formula, symmetry, case, method, remark, result
iridium, No. 225, "substitutional-interstitial Ti-H pair (Ti on the Ir site), 108-site supercell, 3.37 Å apart, sharing 3 host neighbours, H beside 6 Ir", r2SCAN, -, change in relaxation volume upon pair formation 0.0 Å3; largest displacement among the host lattice atoms 0.05 angstrom; partial charge on titanium from Bader analysis 1.58 e; minimum Ti-Ir distance 2.70 angstrom; off-center displacement of Ti 0.01 angstrom; partial charge on hydrogen from Bader analysis 0.01 e
rutile titanium(IV) oxide, -, "Pd atom occupying a Ti lattice site, net spin 0 μB at charge 0 and 1 μB at charge -1", HSE06, depends on the cell's size, (0/-) thermodynamic transition level above the valence band edge 1.86 eV; (0/-) thermodynamic transition level below the conduction band edge 1.56 eV
β-phase ZrF4(100) with a single added ZrF4 unit, -, "reaction Zr(OCH3)3* + F* → ZrF(OCH3)3(g) at the added Zr atom (originally bonded to 6 F), 1.54 nm² cell", HSE06-D3(BJ)//r2SCAN+rVV10, not checked against measurements, energy required for desorption of the etch product 2.74 eV
In-Ga-O in the amorphous phase (In:Ga at. ratio 1:5), -, "Ga atom (bonded to 4 O; 3.78 Å from the defect) at an O vacancy with one H 3.2 Å away (charge -1; as H on metal; the missing O was bonded to 3 Ga; the metals nearest to the vacant site are Ga at 1.6 Å, In at 1.8 Å, Ga at 2.1 Å, Ga at 3.1 Å and Ga at 3.4 Å)", LAK on r2SCAN geometries, "such values missed their lab check; a learned potential made the glass; metals trap two of the electrons, and in HSE06 such forms are almost never as stable as charge +1", C_Q(⁷¹Ga) -16.9 MHz
hydroxylated m-HfO2(-111) with 2.3 terminal and 2.3 bridging OH groups per nm², -, "band of the bend of OH bonded to two Hf (the 4th highest in wavenumber of 4 such; one mode per cell) at the reacting site after the step O-H* + SiCl4 → O-SiCl3* + HCl, 1.3 nm² cell", rev-vdW-DF2, not checked against measurements; the product may have lower forms, out-of-plane IR intensity per cell 5.5 km/mol
SiO2 on the polar faces of GaN, -, "Si atom (bonded to 2 O at 1.57 to 1.67 Å, 1 N at 1.80 Å and 1 Si at 2.37 Å; 1.5 Å from the defect's centre; 1.0 Å into the amorphous SiO2 from the interface at the N face (000-1) of GaN) at an O vacancy (charge 0; 1.3 Å into the amorphous SiO2 from the interface at the N face (000-1) of GaN) in a stack", PBEsol ΔSCF on HSE06 geometries, atoms' shifts narrowly missed their lab check; one small model of the interface; the frozen core made Si's shifts 12% too large in test molecules, "Si 2p core-electron binding energy shift (ΔCEBE), zeroed at the interior average of the amorphous SiO2 film without the defect -1.52 eV; ΔE_init(Si 2p) relative to the mean binding energy inside defect-free a-SiO2 -0.55 eV; final-state term in ΔEB(Si 2p), taking the interior mean of the defect-free amorphous SiO2 as zero -0.97 eV"
Hf0.5Zr0.5O2 with the monoclinic P21/c structure and dual cation substitution by Y (12.5%) and W (6.25%), -, "stress-free, one quasi-random Hf13Zr13Y4W2O64 cell", r2SCAN, not checked against measurements, relative energy with respect to the ferroelectric Pca2_1 phase -43.3 meV per formula unit
amorphous Ga-Zn oxide (Ga:Zn = 1:2), -, "Zn atom (bonded to 4 O; to 5 O without the defect; 3.79 Å from the defect) at interstitial H (charge -1; as a hydroxyl; nearest metals Zn at 2.4 Å, Zn at 2.4 Å, Ga at 2.5 Å, Zn at 2.9 Å and Zn at 3.1 Å)", HSE06 on r2SCAN geometries, "such values missed their lab check; a learned potential made the glass; metals trap two of the electrons, and in HSE06 such forms are almost never as stable as charge +1; includes a lasting rearrangement of the glass", ⁶⁷Zn quadrupolar coupling constant C_Q -16.3 MHz
Ga2O3 in the amorphous state, -, "one Ne atom, at one cell's bottleneck, in a ring of 6 Ga and 6 O atoms, centred 0.73 Å from the nearest atom of the undisturbed glass, closest contact Ne to Ga 2.31 Å", PBE0-D3(BJ) on r2SCAN+rVV10 geometries, "not checked against measurements; a learned potential made the glass; bonds of the glass change; the barrier is only a lower bound for its path; one of the path's saddles is unconfirmed, so the barrier may be too low; a lower path may be missing", "energy barrier for permeation from the gas phase to the highest saddle point on the most favourable path through the glass 3.12 eV; diffusion barrier (highest point on the lowest-barrier path through the glass, relative to the lowest-energy site) 2.84 eV"
"scission of a ring bond in cyclo[C(C)CHCHCHCH]*, yielding CHCHCHCHCC*, on Rh(100)", -, -, r2SCAN+rVV10//rev-vdW-DF2, the same calculation in rev-vdW-DF2 missed its lab check, "ETS − EIS, with the adsorbed reactant as initial state 0.80 eV"
a free-standing (101) film of 5 cation layers cut from tetragonal (P42/nmc) Hf0.5Zr0.5O2, -, "indexed on a 3.6 × 3.6 × 5.2 Å cell, Hf and Zr in alternate planes, bare", PBEsol on r2SCAN+rVV10 geometries, not checked against measurements; it may have no barrier to the lower form; only metastable, surface energy per unit area (mean of both faces) 1.22 J m-2; energy with respect to the bulk monoclinic (P21/c) phase 449.1 meV per cation; absolute electrostatic potential energy difference between the vacuum regions on either side of the slab 0.02 eV
zirconium(IV) silicate, No. 141, "interstitial H atom paired with an interstitial H atom, charge +1, spin 1/2, about C1 symmetry, nucleus: Zr with 8 O at 2.16 to 2.49 Å, with the most spin", r2SCAN on HSE06 geometries, this charge is never the stable one, integrated spin magnetization in the atom's Voronoi volume 0.662 electrons
Ga-Zn-O in the amorphous phase (Ga:Zn at. ratio 2:1), -, "O atom (bonded to 2 Ga and 2 Zn; 2.91 Å from the defect) (the higher in coupling of 2 such) at an O vacancy holding one H (charge +1; as H on metal; the missing O was bonded to 3 Ga; nearest metals Ga at 1.6 Å, Ga at 2.7 Å, Ga at 3.2 Å, Ga at 3.4 Å and Zn at 3.4 Å)", HSE06 on r2SCAN geometries, such values missed their lab check; a learned potential made the glass, nuclear quadrupole coupling constant C_Q of ¹⁷O 2.46 MHz
4H-carborundum, No. 186, "Al atom occupying a C lattice site, on the quasi-cubic site of C, net spin 1 μB at charge +2 and 2 μB at charge +1, in a metastable form at charge +1", HSE06, the same atoms are lower as another defect; the spin is unsure, (2+/+) thermodynamic transition level above the valence band edge 1.04 eV; (2+/+) thermodynamic transition level below the conduction band edge 2.10 eV
"TiN(111), with a full layer of O in the places of the next N, and H on one O in three", -, "reaction O-H* + AlMe3 → O-AlMe2* + CH4 (first ligand exchange), 0.93 nm² cell", RPBE//r2SCAN+rVV10, not checked against measurements, "pre-reaction adsorption energy, negative when bound -0.37 eV; E(separated products) − E(separated reactants) -1.30 eV; reaction energy at the most stable site found, from separated reactants to separated products -1.62 eV; product-complex energy relative to the separated reactants (products adsorbed, not yet desorbed) -1.08 eV; desorption energy of the gaseous product -0.22 eV"
dissociation of adsorbed SiH2Cl2 into SiH2Cl* and Cl* on Si-terminated TaSi2(10-12) bearing 7.9 CH3 per nm², -, 1.53 nm² cell, harmonic transition-state theory on r2SCAN+rVV10//rev-vdW-DF2, "the same calculation in rev-vdW-DF2 missed its lab check on clean surfaces' barriers; the surface itself rearranges; an adsorbed state may be short-lived; it may split as it lands; the layer has a lower arrangement that the search missed; the layer rearranges into a higher form than its reference, and a lower one may exist; the barrier may be far too high, as the top wasn't joined to the reactant; no saddle, as the path falls straight to the products; further bonds break past the saddle", log10 k_fwd (s⁻¹) at 200 °C -14.3; log10 k_fwd (s⁻¹) at 300 °C -10.0; log10 k_fwd (s⁻¹) at 400 °C -7.0
OH-terminated amorphous InGaZnO4 (6.9 OH nm⁻²), -, "surface Ga atom (bonded to 3 O, and to O of the adsorbate; 0.9 Å below the adsorbate-free surface's top heavy atom) beside the adsorbed product of the step O-H* + O-AlMe(OiPr)* → (O)2Al(OiPr)* + CH4 (earlier: AlMe2(OiPr) monomer binds at O-H and loses Me as CH4), coverage 0.86 per nm²", r2SCAN ΔSCF on r2SCAN+rVV10 geometries, "its lab check passed, but had no case like this; one small patch, and a learned potential made the glass; the surface is metastable, as it has a lower form; its calibration, in a metal, may not carry over; the product may have lower forms", "Ga 2p3/2 BE (vs. E_vac of the adsorbate-free surface, one-point calibration to experiment) 1122.73 eV"
amorphous In-Ga-Zn oxide (In:Ga:Zn = 1:3:6), -, "Zn atom (with a share of the trapped electrons; neighbours O at 1.91 and 1.91 Å; nearest metal Ga at 2.45 Å; 1.52 Å from the defect) at an O vacancy (charge 0; the missing O was bonded to 1 Ga and 3 Zn; nearest metals Zn at 1.5 Å, Ga at 1.6 Å, Zn at 2.0 Å, Zn at 2.7 Å and Zn at 3.5 Å)", HSE06 ΔSCF on r2SCAN geometries, not checked against measurements; a learned potential made the glass, "Zn 2p chemical shift in binding energy, referenced to the average of all Zn sites in the defect-free film 0.14 eV"
corundum (aluminum(III) oxide), -, "interstitial Ag atom, charge +1, atom: Ag with 6 O at 2.17 to 2.18 Å and 2 Al at 2.25 to 2.26 Å, part of the defect", HSE06 ΔSCF on r2SCAN geometries, "such values missed their lab check, which had only other elements; metastable, as the same atoms form a lower defect", Ag 3d BE shift referenced to the silver-on-aluminum defect with charge -2 2.94 eV
Al(CH3)Cl on the Al-terminated (100) surface of NiAl, -, -, r2SCAN+rVV10//rev-vdW-DF2, the same calculation in rev-vdW-DF2 missed its lab check, "ΔEf [Al(s), CH4(g), HCl(g), H2(g) reference] -2.07 eV"
(101)-oriented alpha-cristobalite SiO2 with 4.9 Q3 Si-OH surface sites per nm², -, "band of the O-H stretch of OH bonded to Hf and Si (one mode per cell) at the reacting site after the step Hf-O-H* + Zr(NMe2)4 → Hf-O-Zr(NMe2)3* + HNMe2 (earlier: HfCl4 binds at O-H and loses Cl as HCl, then H2O replaces the grafted group's Cl with OH, releasing HCl (three times)), 1.6 nm² cell", r2SCAN+rVV10, the product may have lower forms, avg. bond length (stretching bonds) 0.975 angstrom; longitudinal Cartesian force constant between the bonded atoms 44.3 eV/Å²
dissociation of adsorbed Hf(NH3)Br2 into adsorbed Hf(NH2)Br2 and H on the Hf/N-terminated HfN(100) surface, -, -, RPBE//rev-vdW-DF2, this method puts whole depositions too far uphill, ΔrE for separately adsorbed species -0.92 eV
boundary diffusion of C in hcp Ru along the (11-21)[1-100] symmetric tilt boundary, -, -, RPBE, the same calculation in r2SCAN missed its lab check, "C_i migration barrier, [1-100] direction 1.04 eV; C_i migration barrier, [11-2-6] direction 1.04 eV"
m-zirconium(IV) oxide, -, "Hf atom occupying a Zr lattice site paired with the O self-interstitial, charge -2", r2SCAN, -, "O Bader charge (one atom, 3.6 Å from the defect center) -1.36 e; Zr Bader charge (one atom, 3.7 Å from the defect center) 2.65 e; O Bader charge (one atom, 3.7 Å from the defect center) -1.28 e; O Bader charge (one atom, 4.2 Å from the defect center) -1.36 e; O Bader charge (one atom, 5.4 Å from the defect center) -1.36 e"
nickel disilicide, No. 225, Ru diffusing interstitially, RPBE on r2SCAN geometries, not checked against measurements, activation energy for migration in three dimensions 3.42 eV; dissolution energy of Ru at the rate-limiting saddle point (reference: bulk ruthenium) 3.65 eV
"Ta(NMe2)5 adsorbed on Ge(100)-(2×1), with one H on each dimer atom", -, "coverage 0.78 per nm², reacted: TaC10H31N5 (with H from the surface, on Ge)", ωB97M-V//r2SCAN+rVV10, not checked against measurements; other products may be lower, "energy of reactive adsorption from the gas phase, negative for exothermic adsorption -1.37 eV"
reaction TaHCp2* → TaH(Cp)* + (Cp)* on N-terminated ε-TaN(10-11), -, -, optB88-vdW//rev-vdW-DF2, "the same calculation in rev-vdW-DF2 missed its lab check; an adsorbate's ring lies on the surface, and has nearly left its metal", "ETS − EIS, with the adsorbed reactant as initial state 0.50 eV"
single Co adatom at a square-microfacet (A-type) step on the Mg(0001) surface, -, -, RPBE, "the same calculation in r2SCAN+rVV10 missed its lab check on metal adatoms; the adatom is metastable, as it's lower once it enters or rearranges the surface", energy change on adsorbing a free atom at the step's foot (negative if bound) -2.903 eV
bixbyite diindium trioxide, -, "F atom occupying an O lattice site paired with a Zn atom occupying an In lattice site, charge +1, spin 1/2, on the In site with 6 O at a mean 2.19 Å, about C1 symmetry, nucleus: O with 1 Zn at 2.05 Å and 3 In at 2.24 to 2.39 Å, 2.57 Å from the atom with the most spin", r2SCAN on HSE06 geometries, -, CQ(¹⁷O) -6.51 MHz; integrated spin magnetization in the atom's Voronoi volume 0.353 electrons
amorphous In-Ga-Zn oxide (In:Ga:Zn = 3:2:1), -, "Ga atom (bonded to 5 O at 1.82 to 2.05 Å), defect-free, quenched sample 7", r2SCAN with semicore states, such values missed their lab check; a learned potential made the glass, C_Q(⁷¹Ga) 11.8 MHz
zinc-blende gallium monoarsenide, No. 216, "Ga on the As site paired with a Mg atom occupying a Ga lattice site, in its lowest form at each charge", r2SCAN, -, "relaxation volume in charge state 0 11.7 Å3; lower bound over defect orientations of the formation energy change per unit tensile biaxial strain in the (001) plane, defect charge 0 -82 meV/%; biaxial strain coefficient of the defect formation energy ((001) plane, tensile positive), highest value over all orientations, charge state 0 -50 meV/%; lowest slope of formation energy vs. tensile strain among defect orientations, uniaxial stress along [110], charge 0 -89 meV/%; strain derivative of the defect formation energy for uniaxial stress along [110] (tensile strain positive), charge state 0, maximum over defect orientations 9 meV/%"
clean (110) surface of molybdenum, -, "band of the antisymmetric deformation of CH3 bonded to three Mo (mixed with the umbrella of CH3 bonded to three Mo; the lower in wavenumber of 2 such; one mode per cell) at the reacting site after the step Pt(MeCp)Me3 → Pt(MeCp)Me2* + Me*, 1.1 nm² cell", PBEsol, "not checked against measurements; other bonds also changed, which the equation doesn't show; the product may have lower forms", out-of-plane IR intensity per cell 0.0 km/mol